With MACE-MPA-0 (machine-learned potential), we obtain for TaRuO4 (P21/c) a lowest zone-center optical phonon frequency (negative if imaginary) of -84.26 cm⁻¹. With r2SCAN+rVV10, we obtain for Ga2TeSe (P63mc) (-1.5% biaxial strain in the (0001) plane) a lowest zone-center optical phonon frequency (negative if imaginary) of 17.17 cm⁻¹. Calculations on nickel bromide (NiBr2) (P-3m1) with rev-vdW-DF2 yield a lowest zone-center optical phonon frequency (negative if imaginary) of 104.5 cm⁻¹. Calculations on InGaO3 (Cm) with PBE yield a lowest zone-center optical phonon frequency (negative if imaginary) of 44.90 cm⁻¹. Calculations on Cd2HgS2Se (P3m1) (+1.6% biaxial strain in the (0001) plane, other dimensions held) with PET-OMAD-S (machine-learned potential) yield a lowest zone-center optical phonon frequency (negative if imaginary) of 26.04 cm⁻¹. With LDA, we obtain for InAlN2 (P3m1) a lowest zone-center optical phonon frequency (negative if imaginary) of 144.3 cm⁻¹. With GFN1-xTB (tight binding), we obtain for InAlPAs (R3m) (+1% biaxial strain in the (0001) plane) a lowest zone-center optical phonon frequency (negative if imaginary) of 18.69 cm⁻¹. Calculations on MoWS4 (P-6m2) (+0.5% biaxial strain in the (0001) plane) with PET-OMat-S+D3(BJ) (machine-learned potential) yield a lowest zone-center optical phonon frequency (negative if imaginary) of 25.73 cm⁻¹. Calculations on CaHgBi (F-43m) with PBE+D3 yield a lowest zone-center optical phonon frequency (negative if imaginary) of 78.96 cm⁻¹. Calculations on wurtzite cadmium sulfide (+2.4% biaxial strain in the (11-20) plane) with PBEsol yield a lowest zone-center optical phonon frequency (negative if imaginary) of 42.43 cm⁻¹. With PET-MAD-S 1.6+D3(BJ) (machine-learned potential), we obtain for InGaTe3 (P63/mmc) a lowest zone-center optical phonon frequency (negative if imaginary) of -127.0 cm⁻¹. With MACE-MPA-0 (machine-learned potential), we obtain for VCo2Si6 (P-3m1) a lowest zone-center optical phonon frequency (negative if imaginary) of 119.8 cm⁻¹. Calculations on titanium monosulfide (TiS) (P-6m2) (-1% uniaxial strain along [0001]) with GFN1-xTB (tight binding) yield a lowest zone-center optical phonon frequency (negative if imaginary) of 245.8 cm⁻¹. With PET-OMat-S+D3(BJ) (machine-learned potential), we obtain for MgCdCl4 (P2/m) a lowest zone-center optical phonon frequency (negative if imaginary) of 66.03 cm⁻¹. With PBEsol, we obtain for a two-dimensional (2D) nanosheet of germanium monosulfide (GeS) (+2.4% uniaxial strain in its plane, at right angles to a shortest lattice vector) a lowest zone-center optical phonon frequency (negative if imaginary) of 84.14 cm⁻¹. With PET-OMat-S (machine-learned potential), we obtain for YGa3 (Pm-3m) a lowest zone-center optical phonon frequency (negative if imaginary) of 77.73 cm⁻¹.